Calculated properties

freestanding Hf₀.₅Zr₀.₅O₂ membrane with (112) faces and 8 cation layers, derived from the tetragonal P42/nmc polymorph, indexed on a 3.6 × 3.6 × 5.2 Å cell, Hf and Zr in alternate planes, with 1 H2O taken up on each face per 37 Å² cell | LDA on r2SCAN+rVV10 geometries (remark: not checked against measurements; it may have no barrier to the lower form; only metastable) | total energy referenced to the bulk monoclinic (P21/c) crystal and isolated H₂O molecules at T = 0 K: 297.7 meV per cation
a free-standing (111) film of 3 cation layers cut from monoclinic (P21/c) ZrO2, with 4 H2O taken up on each face per 49 Å² cell | r2SCAN on r2SCAN+rVV10 geometries (remark: not checked against measurements) | total energy referenced to the bulk monoclinic (P21/c) crystal and isolated H₂O molecules at T = 0 K: -102.5 meV per cation
a free-standing (211) film of 5 cation layers cut from antipolar orthorhombic (Pbca) HfO2, indexed on a 10.0 × 5.2 × 5.0 Å cell, with 4 H2O taken up on each face per 89 Å² cell | r2SCAN on r2SCAN+rVV10 geometries (remark: not checked against measurements) | total energy referenced to the bulk monoclinic (P21/c) crystal and isolated H₂O molecules at T = 0 K: 146.9 meV per cation | bulk energy of the parent phase with respect to monoclinic P21/c bulk: 44.1 meV per cation